Within DFT-PBEsol, Cu interstitial migration in rutile SnO2 [No. 136] (path: the lowest for long-range travel along one line, charge +2) (remark: not checked against measurements) is found to have a migration barrier Em of 0.29 eV and a migration volume ΔVm = ∂Em/∂P of 0.6 Å³. Within DFT-PBEsol, Na interstitial migration in CuAu-I ordered GaInAs2 [No. 115] (an ordered alloy, path: the lowest for long-range travel within one plane, charge +1) (remark: not checked against measurements) is found to have a migration barrier Em of 0.74 eV. Within DFT-HSE06, diffusion of the As interstitial or interstitialcy along the Σ13 (510)[001] symmetric tilt grain boundary in diamond-cubic Si (q = 0) (remark: not checked against measurements) is found to have a migration barrier along [001] of 1.36 eV, a migration barrier along [1-50] of 1.54 eV, a minimum migration barrier over directions, relative to the bulk value of 1.18 eV and a migration barrier in the easiest direction minus the bulk's, plus the segregation energy of -1.08 eV. Within DFT-PBEsol, the Au vacancy on Al-terminated P21/m AuAl(001) (ideally cut slab, termination of lowest surface energy, bulk cell with β = 92°) (remark: the same calculation in r2SCAN missed its lab check on pure metals' adatoms; its lowest form is Au vacancy plus Al on Au's site plus Au on Al's site; a lower path may exist; may depend on the cell's size; may not be converged with the cell's size; this ideal face wouldn't be stable in equilibrium) is found to have a migration energy perpendicular to [010] of 1.19 eV and a TS energy across [010] relative to the unreconstructed defect of 0.42 eV. Vacancy-mediated migration of Si in hexagonal AlTi2N [No. 194] (substituting for Al, as a complex with a vacant Al site) was studied in optB86b-vdW on r2SCAN geometries (remark: not checked against measurements; activation energies built on it missed their lab check), where its in-plane migration barrier, (001) plane equals 0.77 eV and its highest transition-state energy among the impurity hops, referenced to the ground-state impurity–vacancy complex equals 0.62 eV. Within DFT-PBEsol, diffusion of the interstitial Cu along the Σ5 (310)[001] symmetric tilt grain boundary in rock-salt TiN (remark: not checked against measurements) is found to have a migration barrier along [001] of 2.69 eV, a migration barrier along [1-30] of 3.09 eV, a minimum migration barrier over directions, relative to the bulk value of 1.42 eV and a migration barrier in the easiest direction minus the bulk's, plus the segregation energy of -4.55 eV. Within DFT-r2SCAN, Ir vacancy pair in cubic Ir [No. 225] (remark: this method missed its lab check on diffusion in compounds, but not in pure metals) is found to have a migration barrier Em of 1.60 eV, an activation energy of diffusion, formation plus migration of 4.87 eV and a migration barrier relative to the lowest metastable state along the path of 1.27 eV. Within DFT-r2SCAN, complex of one Al atom on an Zr site and one Zr vacancy in cubic ZrAl3 [No. 221] (remark: this method missed its lab check on diffusion in compounds) is found to have a migration barrier Em of 3.55 eV, an activation energy for diffusion (formation + migration), stoichiometric crystal at 300 °C of 5.95 eV and a migration barrier relative to the lowest metastable state along the path of 2.08 eV. Within RPBE, the surface monovacancy on fcc Cu(100) (unreconstructed) (remark: the same calculation in r2SCAN missed its lab check on pure metals' adatoms) is found to have a diffusion barrier Em of 0.41 eV and an activation energy of diffusion, formation plus migration of 0.88 eV. Cl migration by the interstitial mechanism in MgO [Fm-3m] (path: the lowest for long-range travel, charge +1) was studied in DFT-PBEsol (remark: not checked against measurements), where its migration barrier Em equals 1.68 eV, its migration volume ΔVm = ∂Em/∂P equals -0.7 Å³, its biaxial strain sensitivity of the activation energy for migration, (001) plane, tension positive, signed minimum over orientations equals -140 meV/%, its strain derivative of the migration barrier for biaxial strain in the (001) plane (tensile positive), maximum over orientations equals 85 meV/%, its lower limit over orientations of the slope of hopping barrier versus tensile strain, uniaxial loading along [110] equals -129 meV/% and its largest (most positive) strain coefficient of the migration energy among orientations, under uniaxial tension along [110] equals 40 meV/%. Within RPBE, diffusion of the Si self-interstitial along the (110) twin boundary in MnP-type NiSi (remark: not checked against measurements; the defect's lowest form includes an antisite, and might come apart; a path might leave an antisite behind; may depend on the cell's width) is found to have a migration barrier along [1-10] of 0.96 eV, a minimum migration barrier over directions, relative to the bulk value of -0.09 eV and a migration barrier in the easiest direction minus the bulk's, plus the segregation energy of -0.61 eV. The Ag–vacancy pair moving on the Rh sublattice in face-centered cubic Rh (path: the lowest for long-range travel) was studied in RPBE, where its migration barrier Em equals 1.75 eV. Na interstitial migration in cubic HfN [No. 225] was studied in DFT-r2SCAN (remark: not checked against measurements), where its migration barrier in all three dimensions equals 1.29 eV and its transition-state solution energy of Na, highest saddle, vs. elemental bulk Na equals 10.94 eV. Vacancy-mediated migration of Co in cubic AlRu [No. 221] (substituting for Al, as a complex with a vacant Al site) was studied in RPBE on r2SCAN geometries (remark: not checked against measurements; an upper bound; activation energies built on it missed their lab check), where its migration barrier in all three dimensions equals 2.96 eV and its highest transition-state energy among the impurity hops, referenced to the ground-state impurity–vacancy complex equals 1.41 eV. Within PBEsol on r2SCAN geometries, Al interstitial migration in hexagonal VN [No. 187] (remark: not checked against measurements) is found to have a migration barrier in all three dimensions of 2.51 eV and a transition-state solution energy of Al, highest saddle, vs. elemental bulk Al of 11.17 eV. Within optB86b-vdW on r2SCAN geometries, Pd interstitial migration in orthorhombic TiSi2 [No. 70] (a is the shortest and c the longest lattice vector) (remark: not checked against measurements) is found to have a migration barrier in all three dimensions of 0.91 eV and a transition-state solution energy of Pd, highest saddle, vs. elemental bulk Pd of 2.90 eV. Within RPBE on r2SCAN geometries, vacancy-mediated migration of Ru in cubic ZrC [No. 225] (substituting for Zr, as a complex with a vacant Zr site) (remark: not checked against measurements; a lower resting form isn't counted; a lower path may be missing; activation energies built on it missed their lab check) is found to have a migration barrier in all three dimensions of 3.64 eV and a highest transition-state energy among the impurity hops, referenced to the ground-state impurity–vacancy complex of 3.60 eV. The Sn–vacancy pair moving on the Ga sublattice in monoclinic Ga2O3 (path: the lowest for long-range travel along one line, charge -2) was studied in DFT-PBEsol (remark: depends on the cell's size; not checked against measurements), where its migration barrier Em equals 2.83 eV, its migration volume ΔVm = ∂Em/∂P equals 1.4 Å³, its rate of change of the diffusion barrier with equibiaxial tensile strain in the (001) plane equals 81 meV/% and its change in migration barrier per unit tensile strain, uniaxial stress along [100] equals 96 meV/%. Within RPBE, the Sn–vacancy pair moving on the Ti sublattice in hexagonal close-packed Ti (path: the lowest for long-range travel within one plane) is found to have a migration barrier Em of 0.60 eV. Within r2SCAN+rVV10, diffusion of the Al vacancy in bulk θ-CuAl2 (remark: the same calculation in r2SCAN missed its lab check) is found to have a migration activation energy of 0.56 eV. V_Pd on the Pd-terminated (10-11) surface of Fe2P-type Pd2Si (bulk-truncated surface, most stable termination) was studied in DFT-PBEsol (remark: the same calculation in r2SCAN missed its lab check on pure metals' adatoms; a lower path may exist; the crystal distorts easily, so it may depend on the cell; the path runs obliquely to this direction), where its migration barrier along [010] equals 1.89 eV, its ΔEf + ΔEm for diffusive transport along [010], stoichiometric crystal at 300 °C equals 2.21 eV, its migration energy perpendicular to [010] equals 1.89 eV and its total activation energy of diffusion (E_form + E_mig), direction perpendicular to [010], stoichiometric crystal at 300 °C equals 2.21 eV. Within RPBE, an Al vacancy defect (VAl) in rhombohedral MoAl5 [No. 167] (remark: the same calculation in r2SCAN missed its lab check on diffusion in compounds) is found to have a migration barrier in the basal plane of 0.45 eV, an activation energy for diffusion in the basal plane (formation + migration), stoichiometric crystal at 300 °C of 1.23 eV, an Em along c of 0.60 eV and an activation energy for diffusion along c (formation + migration), stoichiometric crystal at 300 °C of 1.38 eV. Within DFT-r2SCAN, Al interstitial migration in trigonal Ta2N [No. 162] (remark: not checked against measurements) is found to have an in-plane migration barrier, (001) plane of 1.77 eV, a migration barrier in all three dimensions of 2.37 eV, a transition-state solution energy of Al, highest saddle, vs. elemental bulk Al of 7.97 eV, a true interstitial energy above the ground-state configuration on a host lattice site of 0.25 eV and an activation energy for migration as a true interstitial, with no stop on a host atom's site of 1.52 eV. V_Si on the Si-terminated (010) surface of CrB-type ZrSi (bulk-truncated surface, most stable termination) was studied in DFT-r2SCAN (remark: this method missed its lab check on pure metals' adatoms), where its migration barrier along [001] equals 2.03 eV, its ΔEf + ΔEm for diffusive transport along [001], stoichiometric crystal at 300 °C equals 3.53 eV, its migration energy perpendicular to [001] equals 2.26 eV and its total activation energy of diffusion (E_form + E_mig), direction perpendicular to [001], stoichiometric crystal at 300 °C equals 3.76 eV.